Simulation summary

SiHI₃/CoSi(100) with mixed Co/Si termination; r2SCAN+rVV10//rev-vdW-DF2 (remark: the same calculation in rev-vdW-DF2 missed its lab check on binding energies; an adsorbate has partly split; some starts fell apart, so it may be short-lived; the slab's lower magnetic state isn't used); harmonic Gibbs free energy of adsorption at 10 Pa and 200 °C -1.66 eV; harmonic Gibbs free energy of adsorption at 10 Pa and 300 °C -1.39 eV; harmonic Gibbs free energy of adsorption at 10 Pa and 400 °C -1.12 eV
the gas-phase reaction Pb(NEt2)2 → PbH(NEt2) + EtN=CHMe; CCSD(T)//PBE0-D3(BJ) (remark: not checked against measurements); reaction enthalpy ΔHr at T = 298 K 82.8 kJ/mol
Ta-doped Al(111) (one substitutional dopant, site 2.4 Å below the surface); RPBE on rescaled rev-vdW-DF2 geometries (remark: the same calculation in rev-vdW-DF2 missed its lab check on pure metals); formation energy of substitutional Ta on the Al site (referenced to the elemental solids) -0.49 eV; energy change on moving the impurity to this site from an equivalent site 4.7 Å below the surface 0.34 eV
ZrO₂ (polar orthorhombic Pca2₁) doped with Gd on 6.25% of the cation sublattice and charge-balanced by vacancies on 1.56% of O sites, fully relaxed Zr₃₀Gd₂O₆₃ supercell, one special quasi-random structure; DFT (LDA) (remark: not checked against measurements; 4f levels left out); calculated VBM–CBM gap (counting any defect levels) 3.52 eV
dissociation of adsorbed Mo(NH₂)Br into adsorbed Mo(NH₂) and Br on Mo/N-terminated β-Mo₂N(001); r2SCAN+rVV10//rev-vdW-DF2 (remark: the same calculation in rev-vdW-DF2 missed its lab check; the program warned about an electronic state); activation energy (Ea) relative to the adsorbed reactant state 0.48 eV
dried a-SiO₂ with strained, exposed Si sites and 1.4 free OH/nm², tetrakis(dimethylamido)hafnium adsorbed on a full inhibitor layer of butanethiol (bound by BuSH → C4H9S* + H*; 0.7 per nm²), lateral cell area: 1.45 nm²; rev-vdW-DF2//r2SCAN+rVV10 (remark: not checked against measurements; one patch of a glass that a learned potential made; the slab has a lower form); molecular adsorption energy (negative if bound) -1.82 eV
gas-phase ligand exchange MoO2(acac)2 + Si2H6 → MoH(O)2(acac) + CH3C(O)CHC(CH3)OSiH2SiH3, acac: acetylacetonate; ωB97M-V//ωB97X-D3(BJ) (remark: not checked against measurements; part of the path wasn't followed, so the barrier may be higher); ΔH‡ (298 K, singlet path, vs. separated reactants) 128.8 kJ/mol
elementary step CH₃C* + * → CH₃* + C* on Co(0001); r2SCAN+rVV10//rev-vdW-DF2 (remark: not checked against measurements); ΔE_rxn (species adsorbed separately) 0.80 eV
SiH₄ on the fluorinated rutile TiO₂(110) surface carrying 5.2 terminal and 5.2 bridging F atoms per nm², coverage 0.87 per nm², reacted: split into SiH2F2 (with F2 from the surface, unbound) and H2 (unbound), 2 Si-H bonds opened and 1 H-H bond formed; HSE06-D3//r2SCAN+rVV10 (remark: not checked against measurements; electrons probably enter the slab's conduction band, so it's sensitive to the cell and method; depends on the slab's thickness; the surface is metastable, as it has a lower form; other products may be lower); reactive chemisorption energy, gas-phase reference (negative = exothermic) -1.91 eV
Si(100)-(2×1), with one Cl on each dimer atom, etch step (*Si)SiCl3 + Cl2(g) → *SiCl + SiCl4(g) (Cl2 breaking the last Si-Si back bond; once the site has reacted with 2 Cl2; Ge in place of one of the site's Si neighbours), 1.18 nm² cell; RPBE//r2SCAN+rVV10 (remark: not checked against measurements; includes the strain of a crowded layer); ΔE (separated reactants → separated products) -5.31 eV
pair of neutral Mg and Ti atoms in vacuum, most stable electronic state found, E = 0 for the dissociated atoms; scalar-relativistic ωB97M-V (remark: not checked against measurements); pair interaction energy at an interatomic distance of 0.45 Å 816.1 eV; pair interaction energy at an interatomic distance of 0.5 Å 596.9 eV; pair interaction energy at an interatomic distance of 0.6 Å 344.1 eV; pair interaction energy at an interatomic distance of 0.7 Å 217.5 eV; pair interaction energy at an interatomic distance of 0.8 Å 147.4 eV; pair interaction energy at an interatomic distance of 0.9 Å 102.3 eV
LaIr2As2 (P4/nmm), r2SCAN structure; LAK + Boltzmann transport with a constant mean free path (remark: the same calculation in r2SCAN missed its lab check); ordinary RH at 295 K (H ∥ a, low-field limit, negative if electron-like) 2.00 ×10⁻¹⁰ m³/C; weak-field ordinary Hall constant at 295 K for a c-axis field (positive if hole-like) 5.21 ×10⁻¹⁰ m³/C; ordinary Hall effect (OHE) coefficient averaged over orientations at 295 K (weak field, negative for electrons) 3.07 ×10⁻¹⁰ m³/C
elementary step SiH₂OC(CH₃)(CHC(CH₃)(O))* → SiHOC(CH₃)(CHC(CH₃)(O))* + H* over the Ni/Si-terminated NiSi(111) slab; RPBE//rev-vdW-DF2 (remark: the barrier may be too low, as DFT didn't follow the whole path); activation energy (Ea) relative to the adsorbed reactant state 0.38 eV
pair of neutral Li and O atoms in vacuum, best candidate found for the electronic ground state; scalar-relativistic r2SCAN; energy of the second-lowest electron configuration found relative to the lowest at r = 1.3 Å 0.56 eV
lone palladium atom on a free-standing one-layer 1H-MoSe₂ membrane with one missing Se atom in the top face, adsorption site on approach from below; r2SCAN+rVV10 (remark: this method missed its lab check); Δz from the sheet mid-plane (positive upward) -2.92 Å
monoclinic ordered Hf₀.₅Zr₀.₅O₂ (Pc, monoclinic), Zr-site vacancy (VZr), total magnetization (μB): 1 for q = -3, 0 for q = -4, metastable minimum for q = -4; DD-r2SCAN (remark: one charge is never the lowest (negative U)); charge-state transition level (3-/4-) referenced to the VBM 2.26 eV; charge-state transition level (3-/4-) under the CBM 4.07 eV
InGaZnO₄ (amorphous, low density, 5.53 g/cm³), O atom (of those within 4 Å) whose 1s level changes most at an O vacancy (charge +2); HSE06 ΔSCF on r2SCAN geometries (remark: not checked against measurements; a learned potential made the glass; some sites include a lasting rearrangement of the glass); site-to-site variation (1σ) in the O 1s core-level shift across 32 sites 0.60 eV
the gas-phase dissociative ionization e⁻ + ZnCl2(OH2) → ZnCl2 + H2O⁺ + 2 e⁻; ωB97M-V//ωB97X-D3(BJ) (remark: not checked against measurements); 0 K thermochemical limit for the reaction 13.02 eV
gas-phase DEA channel TaO(NH₂) + e⁻ → TaO⁻ + NH₂; ωB97M-V//ωB97X-D3(BJ) (remark: not checked against measurements; spin-contaminated); 0 K thermochemical limit for the reaction 3.25 eV
amorphous In-Ga-Zn-O (In:Ga:Zn = 1:1:4), O atom (neighbours Zn at 1.93 Å (which has 4 O), Zn at 1.95 Å (4 O), Zn at 2.02 Å (4 O), Zn at 2.07 Å (4 O)), quenched structure 2 without defects, reorganized into a lower-energy form, spectrum broadened by 1 eV, energy scale aligned using the measured ZnO peak; r2SCAN with half a core hole (remark: not checked against measurements; a learned potential made the glass); O K-edge σ_abs at peak 1 of 3 1.05 Mb; oxygen K-edge photoabsorption cross section at peak 2 of 3 1.20 Mb; O K-edge absorption cross section at the 3rd of 3 peaks 0.63 Mb
Al₀.₇₅Sc₀.₂₅N (wurtzite), O content 6.25% of anion sites, compensating cation vacancies 2.08% of cation sites, (0001) layer biaxially strained by 0%, one Al₃₅Sc₁₂N₄₅O₃ quasirandom cell, no configurational averaging; DFT (LDA) (remark: not checked against measurements); static dielectric tensor component ε11 = ε22 at constant strain (3 ∥ c) 9.19; static dielectric tensor component ε33 at fixed strain 12.08
CHCC adsorbed on the W(110) surface; r2SCAN+rVV10//rev-vdW-DF2 (remark: the same calculation in rev-vdW-DF2 missed its lab check); formation energy referenced to gas-phase CH₄ and H₂ 2.53 eV
ZnCl₂ + NH₃ dissociation channel of the isolated ZnCl₂(NH₃) molecule; PBE0-D3(BJ)//ωB97X-D3(BJ) (remark: not checked against measurements); bond dissociation energy D_0 0.86 eV
CH₂CHCH(ads) → CHCHCH(ads) + H(ads) on Si-terminated NiSi₂(111); harmonic transition-state theory on RPBE//rev-vdW-DF2; log10 of the rate constant of the forward reaction in s⁻¹ at 200 °C 0.0; log10 of the rate constant of the forward reaction in s⁻¹ at 300 °C 2.2; log10 of the rate constant of the forward reaction in s⁻¹ at 400 °C 3.8; common logarithm of the rate constant of the back reaction in s⁻¹ per site, at 300 °C and unit coverages 5.5
solid Ga(PMe3)Cl3, molecular crystal, space group P21/m, 2 formula units per primitive cell, hypothetical packing copied from the Al analogue; r2SCAN-D4//rev-vdW-DF2 (remark: the same calculation in rev-vdW-DF2 missed its lab check on differences between like compounds); vibrationless sublimation energy Δ_subE at 0 K 116.0 kJ/mol; enthalpy of sublimation at 298 K 111.2 kJ/mol; D4 term of the sublimation energy excluding zero-point and thermal effects 46.6 kJ/mol
amorphous Si₃N₄ with 4.3 NH₂ and 4.3 NH per 100 Å² of surface, reaction N-H* + Hf(MeCp)2Me2 → N-Hf(MeCp)2Me* + CH4 (Hf(MeCp)2Me2 = dimethylbis(methylcyclopentadienyl)hafnium) at a full inhibitor layer of acetylacetone (enol) (bound by Hacac + NH2* → C5H7O2* + NH3; 3.4 per nm²), less one molecule per cell,, A = 1.16 nm², P = 10 Pa; transition-state theory on r2SCAN+rVV10 (remark: not checked against measurements; a spectator ligand has slipped on or left its metal; its edge-sharing tetrahedra may be unusually reactive; one patch of a glass that a learned potential made; the slab has a lower form; with estimated vibrations); log10 of the net rate per site in s⁻¹ at 150 °C, ignoring competing reactions -22.7; log10 of the net rate per site in s⁻¹ at 250 °C, ignoring competing reactions -19.0; log10 of the net rate per site in s⁻¹ at 350 °C, ignoring competing reactions -16.5
breaking of the Si-N bond of the SiN_x model cluster SiF₃-N(SiH₃)₂ by the HF/H₃O⁺ pair in water, 3 additional explicit water molecules, 1 M preassociated etchant, associative pathway; ωB97M-V/SMD//B3LYP-D4 (remark: this method missed its lab check); G(reactant complex) − G(separated reactants) at 25 °C 31.3 kJ/mol; ΔG at 25 °C from the separated reactants to the first transition state (Si–F bond formation with hydrogen transfer) 44.9 kJ/mol; ΔG for forming the first intermediate, an adduct, from the separate reactants at 25 °C 28.1 kJ/mol; G(TS2) − G(separated reactants) for H transfer at 25 °C 36.1 kJ/mol; ΔG(separated reactants → adduct Int2) at 25 °C -1.0 kJ/mol; Gibbs free energy change from the isolated reactants to transition state 3 (silicon–nitrogen bond scission) at 25 °C 8.3 kJ/mol
the reaction Ru(cyclo[C(CHCH3)CHCHCHCHCH])(chd)* → Ru(chd)* + cyclo[C(CHCH3)CHCHCHCHCH]* on Ru(0001), chd: 1,3-cyclohexadiene; rev-vdW-DF2 (remark: this method puts whole depositions too far uphill); ΔE_rxn (species adsorbed separately) -0.40 eV
hydroxylated m-ZrO₂(1̄11) slab with 4.5 bridge-bonded OH per nm² of surface, Zr atom (in C4H13N2OZr; bonded to 2 N and O, and to 2 O of the surface) of the adsorbed product of the step O-Zr(NMe2)3* + H2O → O-Zr(NMe2)2(OH)* + HNMe2 (earlier: Zr(NMe2)4 binds at O-H and loses NMe2 as HNMe2), θ = 0.75 nm⁻²; r2SCAN on r2SCAN+rVV10 geometries (remark: the product may have lower forms); net Bader charge of the zirconium atom in the ground state 2.47 e; Zr Bader charge (core-hole state, incl. hole charge) 2.45 e; screening electrons gained by the adsorbate with the core hole (Bader count, which overstates charge transfer) 0.43
bare CoSi2(111), ending in a Si-Co-Si trilayer, inhibitor layer of (dimethylamino)trimethylsilane (bound by SiMe3(NMe2) → SiC5H14N* + H*), 1.10 nm² cell; optB88-vdW//r2SCAN+rVV10 (remark: r2SCAN+rVV10 missed its lab check on layers' densities and losses); incremental reaction energy per molecule from 0 to 0.9 molecules per nm² -0.94 eV; incremental reaction energy per molecule from 0.9 to 1.8 molecules per nm² -0.86 eV; incremental reaction energy per molecule from 1.8 to 2.7 molecules per nm² -0.66 eV; incremental reaction energy per molecule from 2.7 to 3.6 molecules per nm² 0.76 eV
amorphous In-Ga-Zn-O (In:Ga:Zn = 1:1:2), O atom (bonded to 2 In, 1 Ga and 1 Zn at 1.84 to 2.22 Å), quenched sample no. 1, free of defects; LAK on r2SCAN geometries (remark: such values missed their lab check; a learned potential made the glass); ¹⁷O C_Q -3.52 MHz
gas-phase reaction ZrCp(NMe2)3 + HF → ZrF(NMe2)3 + CpH; PBE0-D3(BJ) (remark: not checked against measurements; the barrier from the reactants' complex may be much higher); ΔH‡ (298 K), one step, relative to separated reactants 28.1 kJ/mol; entropy of the transition state relative to the separated reactants at 298 K and 1 bar, single step -141 J/(mol K)